hexagonal YTiGe3 [P63/mmc, No. 194] / r2SCAN / Y 4d orbital occupancy per atom 2.0 / band center ε_4d − EF of occupied Y states -3.29 eV / Ti 3d orbital occupancy per atom 3.1 / band center ε_3d − EF of occupied Ti states -2.03 eV / Ge 4s orbital occupancy per atom 1.4 / band center ε_4s − EF of occupied Ge states -9.10 eV